First-principles data

- fcc Ag(111)/α-CdP$_2$(100) interface, lattice match 2: r2SCAN+rVV10 with HSE06 band edges (remark: this method failed a lab check: a barrier's change between two metals on one substrate) Schottky barrier to the conduction band 1.16 eV, Schottky barrier to the valence band 0.955 eV [expt.: Ag on CdP2: Schottky barrier for electrons 1.03 eV (single crystal, 2e+16 carriers per cm³, n-type, metal deposited in vacuum, cleaved surface)]
- trigonal PtSe$_2$(0001)/tetragonal LaCuOSe(100) interface: r2SCAN+rVV10 with HSE06 band edges (remark: this method failed a lab check: a barrier's change between two metals on one substrate) Schottky barrier to the conduction band 2.09 eV, Schottky barrier to the valence band 0.536 eV